r2SCAN meta-GGA gives Zr3CoZn [C2/m] a cobalt electric field gradient (Vzz) of 6.73 ×10²¹ V/m², a η of the EFG at Co of 0.28, a Co NQCC (absolute value) of 68.3 MHz, a Co NQR frequency ν_NQR (highest line) of 14.5 MHz, a zinc electric field gradient (Vzz) of 1.83 ×10²¹ V/m² and a η of the EFG at Zn of 0.51.